Calculated properties

## a-InGaZnO$_4$, O atom (bonded to 1 In and 2 Ga; 3.43 Å from the defect) at an O vacancy holding one H (charge +1; as H on metal; the missing O was bonded to 1 In and 2 Ga; nearest metals Ga at 1.9 Å, Ga at 2.1 Å, In at 2.3 Å, Zn at 2.8 Å and Zn at 3.1 Å)
HSE06 on r2SCAN geometries results
remark: such values missed their lab check; a learned potential made the glass; includes a lasting rearrangement of the glass
quadrupole coupling C_Q of ¹⁷O: 5.60 MHz